Computed values

1. Ga₂PdRhLa in P4/nmm, neutral Pd-on-Rh antisite defect (Pd_Rh), 30-atom cell, from the pure elements: mBEEF (remark: doubtful: it includes the strain energy of another functional's geometry) formation energy 0.13 eV
2. NbW2Mo5 in I4/mmm, neutral Nb-on-W antisite, 32-atom cell, from the pure elements: SCAN+rVV10 (remark: doubtful: it includes the strain energy of another functional's geometry) formation energy -0.36 eV
3. RuLa₂Ca₂ in P4/mmm, neutral C in an interstitial position (Cᵢ), 30-atom cell, from the pure elements: r2SCAN meta-GGA formation energy -0.49 eV
4. half-Heusler yttrium palladium bismuthide in F4̄3m, neutral Bi monovacancy (V_Bi), 24-atom cell, from the pure elements: HSE06 hybrid DFT (remark: doubtful: it includes the strain energy of another functional's geometry) formation energy 3.99 eV
5. NiTiC in P6̄2m, neutral Ni monovacancy (V_Ni), 27-atom cell, from the pure elements: MACE-MPA-0 (machine-learned potential) formation energy 0.45 eV
6. GaIn₂Sc₅N₈ in Cm, neutral N monovacancy (V_N) (site 6 of 8), 32-atom cell, from the pure elements: r2SCAN+D3(BJ) (remark: doubtful: it includes the strain energy of another functional's geometry) formation energy 3.14 eV
7. Y₈C₃Se₄O in R3̄m, neutral native Se interstitial (Seᵢ), 32-atom cell, from the pure elements: r2SCAN meta-GGA formation energy 0.18 eV
8. GaCu₂AuTe₄ in I4̄2m, neutral native Au interstitial (Auᵢ), 32-atom cell, from the pure elements: r2SCAN meta-GGA formation energy 0.35 eV
9. MoVS3Se in P3m1, neutral S vacancy (site 3 of 6), 36-atom cell, from the pure elements: r2SCAN+D3(BJ) formation energy 2.02 eV
10. Pt₂Ta in Immm, neutral Pt monovacancy (V_Pt), 27-atom cell, Ta-rich: PET-MAD-S 1.6 (machine-learned potential) formation energy 1.35 eV
11. Ga₃MgBa in I4̄m2, neutral B in an interstitial position (Bᵢ), 25-atom cell, from the pure elements: r2SCAN meta-GGA formation energy 2.03 eV
12. In2Ga3P5 in C2, neutral P vacancy (site 2 of 3), 30-atom cell, from the pure elements: r2SCAN meta-GGA formation energy 3.53 eV
13. In₆N₅As in Cm, neutral N monovacancy (V_N) (site 2 of 3), 36-atom cell, from the pure elements: MACE-MPA-0 (machine-learned potential) formation energy 0.74 eV
14. TeP₂O₆F₂ in P3̄, neutral native O interstitial (Oᵢ), 33-atom cell, from the pure elements: HSE06+D3(BJ) (remark: doubtful: it includes the strain energy of another functional's geometry) formation energy 1.27 eV
15. BaSrAl4 in F-43m, neutral Ba vacancy, 24-atom cell, from the pure elements: DFT (PBEsol) formation energy 2.06 eV
16. Mg4IrCu in P4/mmm, neutral C interstitial, 24-atom cell, from the pure elements: DFT (PBEsol) formation energy 1.65 eV